{"formula": "(1 1 0)-oriented Al2 Ba1 Mg10 surface", "sg": "Fmmm", "xc": "r²SCAN", "surface formation energy [J/m^2]": 0.76}
{"formula": "(01-15)-oriented ordered YSe0.75S0.25 surface", "sg": "R-3m", "xc": "r²SCAN", "surface formation energy [J/m^2]": 0.69}
{"formula": "(1 3 1)-oriented Ga1 O1 Zr3 surface", "sg": "Cmcm", "xc": "r²SCAN", "surface formation energy [J/m^2]": 1.78}
{"formula": "zinc-blende GaSb", "sg": "F-43m", "case": "(100) surface", "xc": "r2SCAN+rVV10", "surface formation energy [J/m^2]": 0.88}